* rhombohedral SrCO3 [R3m]: r2SCAN, for one domain at 0 K abs(d33) 13.6 pC/N
* orthorhombic NaHoTi2O6 [Pbcm]: a symmetry test for piezoelectricity abs(d33) 0.0 pC/N, highest piezoelectric coupling k² for thickness-longitudinal vibration 0.0 %, largest d33 over all crystal orientations 0.0 pC/N, maximum longitudinal piezoelectric constant e33 0.00 C/m², largest thin-film transverse piezoelectric coefficient e31,f 0.00 C/m², g33,max 0 mV m/N
* Li2BeH4 [Pmn21]: r2SCAN, for one domain at 0 K abs(d33) 21.0 pC/N
* trigonal Ba3Ga3NbSi2O14 [P321]: PBEsol, for one domain at 0 K abs(d33) 0.0 pC/N
* orthorhombic ZrSnO4 [Pnc2]: r2SCAN, for one domain at 0 K abs(d33) 3.6 pC/N